Calculations on the reaction Hf(acac)* + Hacac(g) → Hf(acac)2* + H* (on O) at a top Hf atom (originally bonded to 5 O) on bare amorphous HfO2 (1.19 nm² cell) with ωB97M-V//r2SCAN+rVV10 (remark: not checked against measurements; a state may be metastable; crowded by its periodic images; one patch of a glass that a learned potential made) yield a reaction energy of the ligand's uptake of -1.78 eV. Calculations on the reaction Al(OCH3)* + F* + CH3OH(g) → Al(OCH3)2* + HF(g) at a top Al atom (originally bonded to 3 O and 3 F) on fluorinated α-Al2O3(0001), with 15.3 F per nm² (1.37 nm² cell) with ωB97M-V//r2SCAN+rVV10 (remark: not checked against measurements; a state may be metastable) yield a reaction energy of the ligand's uptake of 0.21 eV.